Calculated properties

compound & symmetry & system & theory & remark & result \\
\hline
bixbyite In2O3 & No. 206 & substitutional tin on the indium site, +1 charge state, on the 6-fold coordinated In site (In–O = 2.18 Å) & r2SCAN meta-GGA & - & average net Bader charge of 6 oxygen atoms at a distance of 2.1 Å from the defect centre -1.29 e; average net Bader charge of 6 indium atoms at a distance of 3.4 Å from the defect centre 1.93 e; average net Bader charge of 3 indium atoms at a distance of 3.8 Å from the defect centre 1.93 e \\
N2 adsorbed on bare Ti(0001) & - & coverage 0.84 per nm², intact & vdW-DF2 & - & shortest interfacial N-Ti bond, adsorbate N to substrate Ti 1.97 Å \\
zircon-type HfSiO4 & - & hafnium vacancy defect, charge -3, spin 1/2, about Cs symmetry, nucleus: Hf with 8 O at 2.11 to 2.26 Å, 4.56 Å from the atom with the most spin & HSE06 hybrid DFT & this charge is never the stable one; the isotropic part lacks core polarization & ¹⁷⁷Hf HFC principal value A_ii (lowest in magnitude) -1.40 MHz; intermediate-magnitude principal value of the ¹⁷⁷Hf hyperfine tensor -1.44 MHz; largest-magnitude principal value of the ¹⁷⁷Hf hyperfine tensor -1.60 MHz \\
the reaction Al(N(CH3)3)* → Al* + N(CH3)3* on Al-terminated Al3Ti(110) & - & - & RPBE//rev-vdW-DF2 & - & forward activation barrier from the adsorbed reactant 0.36 eV \\
CuAu-type InGaAs2 & - & interstitial hydrogen paired with an arsenic vacancy defect, In and Ga in alternate (001) planes (the real alloy is mostly random), charge +2, atom: As with 2 Ga at 2.49 Å and 2 In at 2.66 to 2.68 Å, 4.0 Å from the defect & r2SCAN meta-GGA & - & As Bader charge q (ground state) -0.67 e; shift in the QTAIM atomic charge of As from its value in the defect-free crystal 0.02 e \\
perovskite-phase YAlO3 & - & Pnma (No. 62), unstressed, pseudo-cubic axes ordered a ≤ b ≤ c & GGA-PBEsol & not checked against measurements & average cation–anion–cation bond angle between linked octahedra 151.4 deg; largest cell-angle deviation Δθ_max from 90° 1.8 deg \\
hexagonal TaB2 & - & (10-10) single crystal, transport along [-12-10], fully diffuse surface scattering (p = 0) & r²SCAN + a Boltzmann size-effect model & not checked against measurements; its bulk resistivity comes from a calculation that missed its lab check & 295 K resistivity of a square nanowire, 5 nm × 5 nm cross-section 22.9 μΩ cm; 295 K resistivity of a square nanowire, 10 nm × 10 nm cross-section 17.2 μΩ cm; 295 K resistivity of a square nanowire, 20 nm × 20 nm cross-section 14.4 μΩ cm \\
monoclinic ZrO2 & No. 14 & oxygen vacancy defect paired with an oxygen vacancy defect, charge +1, spin 1/2, on the O site with 4 Zr at a mean 2.21 Å and the O site with 3 Zr at a mean 2.09 Å, about C1 symmetry, nucleus: Zr with 6 O at 2.05 to 2.18 Å, 4.14 Å from the atom with the most spin & HSE06 hybrid DFT & hardly checked against measurements for such a metal; much of the isotropic part may be the PAW potential's error; the isotropic part is numerically unsure by about 3 MHz; the orbital term is left out, and may be large; the isotropic part lacks core polarization & isotropic component of the ⁹¹Zr hyperfine tensor -51.8 MHz \\
amorphous In-Ga-O with In:Ga = 2:1 & - & O atom (neighbours In at 2.09 Å (which has 3 O), In at 2.12 Å (6 O), In at 2.14 Å (5 O); 2.69 Å from the defect) at an O vacancy (charge +1; the missing O was bonded to 3 In; nearest metals In at 1.9 Å, In at 2.1 Å, In at 2.3 Å, In at 3.4 Å and In at 3.4 Å) & r2SCAN meta-GGA & not checked against measurements; a learned potential made the glass; this form is never the stable one in HSE06 & ¹⁷O isotropic hyperfine coupling constant -55.0 MHz; principal value of A(¹⁷O) with the smallest magnitude -46.0 MHz; ¹⁷O HFC tensor principal value of intermediate magnitude -46.4 MHz; principal ¹⁷O hyperfine coupling constant of largest magnitude -72.6 MHz \\
gas-phase reaction Cu(OEt) → Cu(OH) + C2H4 & - & - & CCSD(T)//PBE0-D3(BJ) & not checked against measurements; a large T1 diagnostic & enthalpy change of the reaction at 298 K 50.8 kJ mol⁻¹ \\
amorphous InGaZnO4 with a low mass density of 5.53 g cm⁻³ & - & Zn atom (bonded to 5 O at 1.93 to 2.26 Å), defect-free, melt-quenched sample 5 & LAK on r²SCAN geometries & such values missed their lab check; a learned potential made the glass & ⁶⁷Zn quadrupolar coupling constant C_Q 25.2 MHz \\
Sr and Sn co-doped wurtzite GaN (4.17% and 4.17% of cation sites, respectively) & - & zero external stress, random alloy modelled by one Ga44Sr2Sn2N48 SQS & r²SCAN+rVV10 & - & (Z*_11 + Z*_22)/2 of Ga, mean, with axis 3 along c 2.65 e; average Born effective charge of Ga along the c axis 2.79 e; (Z*_11 + Z*_22)/2 of Sr, mean, with axis 3 along c 2.29 e; average Born effective charge of Sr along the c axis 2.39 e; (Z*_11 + Z*_22)/2 of Sn, mean, with axis 3 along c 3.27 e; average Born effective charge of Sn along the c axis 3.50 e \\
gaseous AlMe(NMe2)2 & - & name: bis(dimethylamido)(methyl)aluminium & B2GP-PLYP-D3(BJ)//ωB97X-D3(BJ) & not checked against measurements; the ion is at best metastable & adiabatic EA -0.30 eV; vertical detachment energy of the anion 0.60 eV \\
ferroelectric o-phase (Pca21) Hf0.5Zr0.5O2 (001) layer between two grounded W (110) contacts & - & 4 cation planes thick, ordered alloy, bcc W strained to fit the film, abrupt single-domain model, polarization counted from cubic fluorite, planes counted from the interface that the polarization points away from & r²SCAN+rVV10 & not checked against measurements & N(E_F) in cation plane 1 0.095 per eV per cation; N(E_F) in cation plane 2 0.0055 per eV per cation; N(E_F) in cation plane 3 0.0089 per eV per cation; N(E_F) in cation plane 4 0.22 per eV per cation \\
Al & No. 225 & surface step with line direction [011] on the (100) plane, unreconstructed monatomic step, vicinal (11 -1 1) surface, terrace width 15.6 Å, Al atom with coordination number 7 (cutoff 3.41 Å) & GGA-PBEsol & - & displacement Δz from the ideal bulk site along the outward normal of the vicinal surface -0.10 Å; mean bond-length relaxation (d − d_bulk)/d_bulk -1.0 % \\
TiO2 (α-PbO2 prototype, 8 f.u.) with 4 Ga-for-Ti and 4 Sb-for-Ti substitutions & - & stress-free, lowest-energy arrangement identified & r²SCAN+rVV10 & this method missed its lab check; these methods wrongly put other TiO2 phases below rutile; the α-PbO2-type cell's phonons weren't tested & total energy with respect to the rutile phase 39.5 meV per formula unit \\
reaction Cu(acac)2(g) + 4 Al(C2H5)3(g) → CuAl2(s) + 2 Al(C2H5)2(acac)(g) + 8 C2H4(g) + 4 H2(g) & - & acac: acetylacetonate & rev-vdW-DF2 & this method missed its lab check, putting depositions too far uphill & reaction energy without zero-point or thermal corrections 1.32 eV; ΔG at 200 °C with each gas at 1 bar -5.01 eV; ΔG at 300 °C with each gas at 1 bar -6.10 eV; ΔG at 400 °C with each gas at 1 bar -7.19 eV \\
4H-SiC & No. 186 & silicon-vacancy-assisted migration of silicon-site antimony, path: the lowest for long-range travel, charge -2 & GGA-PBEsol & a rival form or path lies close; not checked against measurements & ΔV_m (> 0 if the migration barrier rises under compression) -2.3 Å^3 \\
wurtzite AlN & - & substitutional tantalum on the aluminum site, +2 charge state, excluding phonon scattering by free carriers, isotropic average & HSE06 (partly with r²SCAN force constants) + T-matrix and Boltzmann transport & the same calculation in r2SCAN missed its lab check on dopants that give free carriers; the defect's scattering is probably a little low & κ_L at 300 K with 1 × 10¹⁷ defects/cm³ 337 W m⁻¹ K⁻¹; phononic thermal conductivity at 300 K with 1 × 10¹⁸ defects per cubic centimeter 315 W m⁻¹ K⁻¹; κ_ph (T = 300 K, n_def = 1 × 10¹⁹ cm⁻³) 235 W m⁻¹ K⁻¹; lattice thermal conductivity at 300 K for a defect concentration of 1 × 10²⁰ cm⁻³ 103 W m⁻¹ K⁻¹; lattice part of the thermal conductivity at 300 K with 1 × 10²¹ defects per cm³ 26.3 W m⁻¹ K⁻¹ \\
reaction ZrCl4* + SiH3* → ZrCl3* + SiH3Cl* on Si-terminated ZrSi2(021) (axes c < a < b) & - & - & harmonic transition-state theory on optB88-vdW//rev-vdW-DF2 & the same calculation in rev-vdW-DF2 missed its lab check on barriers; the saddle has no imaginary mode on a rigid slab & log10 of the forward rate coefficient in s⁻¹ per surface site at 200 °C, for unit coverages of the reactants 0.5; log10 of the forward rate coefficient in s⁻¹ per surface site at 300 °C, for unit coverages of the reactants 2.5; log10 of the forward rate coefficient in s⁻¹ per surface site at 400 °C, for unit coverages of the reactants 3.9; log10 k_b (s⁻¹ per site, unit coverages) at 300 °C 8.9 \\
In-Ga-Zn oxide (amorphous, 2:1:1 metal atomic ratio) & - & In atom (bonded to 5 O at 2.08 to 2.24 Å), defect-free, melt-quenched sample 4 & r²SCAN with semicore states & such values missed their lab check, which had only other elements; a learned potential made the glass & indium-115 quadrupolar coupling C_Q 401 MHz \\
In-Ga-Zn oxide (amorphous, 4:2:3 metal atomic ratio) & - & O atom (bonded to 2 In, 1 Ga and 1 Zn; 2.64 Å from the defect) at an O vacancy (charge +2; the missing O was bonded to 2 In, 1 Ga and 1 Zn; nearest metals Zn at 2.0 Å, In at 2.2 Å, Ga at 2.3 Å, In at 2.6 Å and Zn at 3.1 Å) & r2SCAN meta-GGA & not checked against measurements; a learned potential made the glass; without the cell's charged background, about 0.2 eV higher per unit of positive charge; with the core hole its sign may differ & initial-state O 1s binding energy relative to the average for oxygen in the defect-free film 0.36 eV; initial-state O 1s core-level binding energy shift relative to the same atom in the defect-free structure 0.11 eV \\
extra Co atom in porous organosilicate glass (SiCOH) with two methyl groups to three Si & - & defect charge +1, energetically preferred site of each cell, arithmetic mean over cells & r2SCAN meta-GGA & this method missed its lab check; the glass is a bond-switching model & d_min(Co–X), X = any neighbouring atom 1.99 Å \\
IrO2 adsorbate on Ir(111) & - & - & rev-vdW-DF2 & this method missed its lab check & ΔE_ads (negative for stable adsorption) -4.18 eV; formation energy relative to Ir(s), H2O(g) and H2(g) 2.11 eV \\